Relaxed structures from a DFT study of the gas-phase ligand exchange Cu(dmap)2 + SiH2Cl2 → CuH(dmap) + SiHCl2OCH(CH2N(CH3)2)(CH3); dmap: 1-dimethylamino-2-propoxide

They can include metastable forms and fragments. Learned potentials proposed many of the starting structures.

A free molecule (5 C, 2 Cl, 13 H, 1 N, 1 O and 1 Si atoms, singlet), relaxed in ωB97X-D3(BJ):
23
pbc="F F F"
C -1.388 1.633 -1.844
H -1.598 1.398 -2.897
H -2.32 1.514 -1.269
H -1.061 2.684 -1.776
C -0.316 0.703 -1.3
H 0.593 0.805 -1.92
C 0.026 1.003 0.162
H 0.728 1.853 0.246
H -0.892 1.255 0.713
N 0.567 -0.224 0.749
C 0.629 -0.173 2.212
H -0.341 0.141 2.615
H 0.857 -1.178 2.598
H 1.412 0.529 2.552
C 1.893 -0.551 0.209
H 2.617 0.256 0.419
H 2.25 -1.481 0.673
H 1.837 -0.713 -0.875
O -0.747 -0.644 -1.406
Si -0.841 -1.737 -0.181
H 0.243 -2.62 0.283
Cl -2.234 -1.262 1.279
Cl -1.915 -3.191 -1.243

The reactants' complex (10 C, 2 Cl, 1 Cu, 26 H, 2 N, 2 O and 1 Si atoms, doublet), relaxed in ωB97X-D3(BJ):
44
pbc="F F F"
Cu 0.202 -0.276 0.201
C -0.339 1.019 -3.71
H 0.337 1.531 -4.413
H -1.008 1.765 -3.253
H -0.954 0.308 -4.28
C 0.446 0.288 -2.628
H 1.073 -0.485 -3.107
O -0.438 -0.339 -1.706
C 1.344 1.251 -1.859
H 0.744 2.12 -1.545
H 2.161 1.62 -2.507
N 1.878 0.627 -0.639
C 2.884 -0.407 -0.924
H 3.179 -0.875 0.024
H 2.461 -1.186 -1.57
H 3.772 0.034 -1.413
C 2.451 1.642 0.257
H 1.685 2.391 0.5
H 2.757 1.157 1.19
H 3.311 2.144 -0.224
C 0.644 0.425 4.167
H 0.846 1.482 3.928
H 1.592 -0.045 4.466
H -0.051 0.38 5.022
C 0.081 -0.293 2.943
H -0.133 -1.344 3.237
O 0.99 -0.248 1.885
C -1.225 0.355 2.481
H -1.033 1.427 2.313
H -2.042 0.26 3.221
N -1.638 -0.232 1.184
C -2.232 -1.565 1.394
H -1.496 -2.237 1.849
H -3.116 -1.488 2.053
H -2.538 -1.992 0.432
C -2.598 0.64 0.493
H -3.514 0.778 1.097
H -2.139 1.624 0.313
H -2.862 0.197 -0.476
Cl 0.258 -2.809 -0.603
Si -1.052 -2.064 -2.112
H -0.473 -1.931 -3.464
H -2.377 -1.607 -1.652
Cl -1.834 -4.047 -2.564

An intermediate (10 C, 2 Cl, 1 Cu, 26 H, 2 N, 2 O and 1 Si atoms, doublet), relaxed in ωB97X-D3(BJ):
44
pbc="F F F"
Cu -1.163 0.829 -0.346
C 2.905 -0.158 0.648
H 3.522 -1.069 0.589
H 3.309 0.502 1.431
H 2.975 0.368 -0.316
C 1.455 -0.501 0.95
H 1.045 -1.121 0.132
O 0.689 0.687 1.035
C 1.302 -1.24 2.277
H 1.892 -0.732 3.052
H 1.616 -2.295 2.211
N -0.122 -1.143 2.669
C -0.304 -1.413 4.11
H -1.363 -1.272 4.365
H -0.004 -2.448 4.338
H 0.296 -0.705 4.691
C -0.947 -2.103 1.893
H -0.828 -1.941 0.814
H -2.003 -1.945 2.149
H -0.655 -3.132 2.161
C -0.171 -1.872 -3.193
H 0.045 -1.772 -4.27
H 0.778 -2.041 -2.656
H -0.807 -2.757 -3.046
C -0.875 -0.637 -2.635
H -1.811 -0.494 -3.222
O -1.161 -0.804 -1.279
C -0.001 0.608 -2.817
H 0.137 0.888 -3.879
H 0.989 0.4 -2.382
N -0.572 1.745 -2.058
C 0.441 2.784 -1.821
H -0.011 3.617 -1.268
H 0.85 3.155 -2.778
H 1.25 2.368 -1.205
C -1.75 2.318 -2.727
H -1.474 2.754 -3.705
H -2.178 3.104 -2.09
H -2.507 1.539 -2.884
Cl 0.591 1.697 3.693
Si -0.622 0.749 2.171
H -1.821 0.714 3.049
H -1.635 0.084 1.032
Cl -1.297 2.684 1.118
